Calculated properties

Within EAM (force field), tetragonal CuCoTi₂ (P4/mmm) (-1% uniaxial strain parallel to [100]) is found to have a V/N of 14.4 Å³/atom.